DFT results

* Sr2Pd2Ge3 (Cmcm, #63): r²SCAN palladium 4d occupation number per atom 9.4, occupied Pd 4d band center relative to the Fermi level -2.91 eV, germanium 4s occupation number per atom 1.5, occupied Ge 4s band center relative to the Fermi level -8.43 eV, germanium 4p occupation number per atom 3.2, occupied Ge 4p band center relative to the Fermi level -2.52 eV
* Ca2Co3Ga9 (C2/c, #15): r²SCAN cobalt 3d occupation number per atom 8.0, occupied Co 3d band center relative to the Fermi level -1.44 eV, gallium 4s occupation number per atom 1.1, occupied Ga 4s band center relative to the Fermi level -6.49 eV, gallium 4p occupation number per atom 2.3, occupied Ga 4p band center relative to the Fermi level -3.57 eV
* NaLa2SbO6 (R-3, #148): r²SCAN lanthanum 5d occupation number per atom 1.1, centroid of the occupied La 5d PDOS (E_VBM = 0) -2.09 eV, lanthanum 4f occupation number per atom 0.2, centroid of the occupied La 4f PDOS (E_VBM = 0) -1.35 eV, antimony 5s occupation number per atom 0.7, centroid of the occupied Sb 5s PDOS (E_VBM = 0) -7.00 eV
* Sr3Pd2Au2Ge4 (Immm): r²SCAN germanium 4p occupation number per atom 3.3, occupied Ge 4p band center relative to the Fermi level -2.68 eV
* YNiSn2 (Cmcm, #63): r²SCAN tin 5p occupation number per atom 2.9, occupied Sn 5p band center relative to the Fermi level -3.46 eV
* Bi2WO6 (Cmc21, #36): r²SCAN bismuth 6s occupation number per atom 1.8, centroid of the occupied Bi 6s PDOS (E_VBM = 0) -7.86 eV, bismuth 6p occupation number per atom 1.3, centroid of the occupied Bi 6p PDOS (E_VBM = 0) -3.17 eV, tungsten 5d occupation number per atom 3.1, centroid of the occupied W 5d PDOS (E_VBM = 0) -4.35 eV
* Y2TaPt4Si3 (P-4m2, #115): r²SCAN silicon 3p occupation number per atom 3.0, occupied Si 3p band center relative to the Fermi level -4.10 eV
* MnPtCuZn (F-43m, #216): r²SCAN manganese 3d occupation number per atom 5.6, occupied Mn 3d band center relative to the Fermi level -3.45 eV, platinum 5d occupation number per atom 9.3, occupied Pt 5d band center relative to the Fermi level -3.62 eV, copper 3d occupation number per atom 9.8, occupied Cu 3d band center relative to the Fermi level -2.95 eV
* Ru2MnGa (P4/mmm, #123): r²SCAN ruthenium 4d occupation number per atom 7.4, occupied Ru 4d band center relative to the Fermi level -2.58 eV, manganese 3d occupation number per atom 5.5, occupied Mn 3d band center relative to the Fermi level -2.84 eV, gallium 4s occupation number per atom 1.0, occupied Ga 4s band center relative to the Fermi level -7.49 eV
* Ti5RhIr4 (P4/mmm, #123): r²SCAN titanium 3d occupation number per atom 2.8, occupied Ti 3d band center relative to the Fermi level -2.82 eV, rhodium 4d occupation number per atom 8.3, occupied Rh 4d band center relative to the Fermi level -3.37 eV, iridium 5d occupation number per atom 8.0, occupied Ir 5d band center relative to the Fermi level -3.69 eV
* Y2Br2Cl (C2/m, #12): r2SCAN+rVV10 yttrium 4d occupation number per atom 1.8, centroid of the occupied Y 4d PDOS (E_VBM = 0) -2.43 eV, bromine 4p occupation number per atom 5.3, centroid of the occupied Br 4p PDOS (E_VBM = 0) -4.79 eV, chlorine 3p occupation number per atom 5.4, centroid of the occupied Cl 3p PDOS (E_VBM = 0) -6.14 eV
* C12H24Br8Fe3N24 (P-3, #147): r2SCAN+rVV10 iron 3d occupation number per atom 6.2, centroid of the occupied Fe 3d PDOS (E_VBM = 0) -3.53 eV, carbon 2p occupation number per atom 2.7, centroid of the occupied C 2p PDOS (E_VBM = 0) -6.41 eV, nitrogen 2p occupation number per atom 2.8, centroid of the occupied N 2p PDOS (E_VBM = 0) -5.29 eV
* Y6AuBi2 (P-62m, #189): r2SCAN+rVV10 bismuth 6p occupation number per atom 3.8, occupied Bi 6p band center relative to the Fermi level -3.19 eV
* NbCrAl (Amm2, #38): r²SCAN niobium 4d occupation number per atom 4.3, occupied Nb 4d band center relative to the Fermi level -1.84 eV, chromium 3d occupation number per atom 5.1, occupied Cr 3d band center relative to the Fermi level -2.00 eV, aluminum 3p occupation number per atom 2.3, occupied Al 3p band center relative to the Fermi level -3.23 eV
* Ta2OTe4Br10 (P-1, #2): r2SCAN+rVV10 tellurium 5p occupation number per atom 3.6, centroid of the occupied Te 5p PDOS (E_VBM = 0) -2.32 eV, bromine 4p occupation number per atom 5.3, centroid of the occupied Br 4p PDOS (E_VBM = 0) -1.83 eV
* RuCuGa2 (Cmme, #67): r²SCAN gallium 4p occupation number per atom 2.2, occupied Ga 4p band center relative to the Fermi level -4.12 eV
* Pd2BiTe (Pbcm, #57): r²SCAN tellurium 5s occupation number per atom 1.8, occupied Te 5s band center relative to the Fermi level -11.93 eV, tellurium 5p occupation number per atom 4.1, occupied Te 5p band center relative to the Fermi level -3.86 eV
* Fe2Sc2O7 (Fd-3m): r2SCAN+U iron 3d occupation number per atom 5.6, occupied Fe 3d band center relative to the Fermi level -6.37 eV, scandium 3d occupation number per atom 1.1, occupied Sc 3d band center relative to the Fermi level -3.61 eV, oxygen 2p occupation number per atom 5.0, occupied O 2p band center relative to the Fermi level -3.42 eV
* Ni2FeTe6 (C2/m, #12): r2SCAN+rVV10 tellurium 5p occupation number per atom 4.2, occupied Te 5p band center relative to the Fermi level -3.52 eV
* MgFeGa4 (Pmma): r²SCAN iron 3d occupation number per atom 7.0, occupied Fe 3d band center relative to the Fermi level -2.06 eV, gallium 4s occupation number per atom 1.2, occupied Ga 4s band center relative to the Fermi level -6.38 eV, gallium 4p occupation number per atom 2.3, occupied Ga 4p band center relative to the Fermi level -3.90 eV
* BaPtGe2 (Cmcm, #63): r²SCAN barium 5p occupation number per atom 6.0, occupied Ba 5p band center relative to the Fermi level -13.21 eV, platinum 5d occupation number per atom 9.0, occupied Pt 5d band center relative to the Fermi level -3.57 eV, germanium 4s occupation number per atom 1.6, occupied Ge 4s band center relative to the Fermi level -8.37 eV
* CrGeS3 (P21/m, #11): r2SCAN+rVV10 chromium 3d occupation number per atom 4.7, centroid of the occupied Cr 3d PDOS (E_VBM = 0) -2.65 eV, germanium 4s occupation number per atom 1.5, centroid of the occupied Ge 4s PDOS (E_VBM = 0) -8.25 eV, germanium 4p occupation number per atom 2.1, sulfur 3p occupation number per atom 4.5
* La4Ru2In5 (P2/m, #10): r²SCAN indium 5s occupation number per atom 1.2, occupied In 5s band center relative to the Fermi level -5.32 eV, indium 5p occupation number per atom 1.9, occupied In 5p band center relative to the Fermi level -2.07 eV
* LuCmV2O8 (I-4m2, #119): r²SCAN lutetium 5d occupation number per atom 1.1, centroid of the occupied Lu 5d PDOS (E_VBM = 0) -3.54 eV, lutetium 4f occupation number per atom 14, centroid of the occupied Lu 4f PDOS (E_VBM = 0) -2.68 eV, Cm 6d orbital occupancy per atom 1.1, centre of the filled Cm 6d band with respect to the valence band maximum -3.53 eV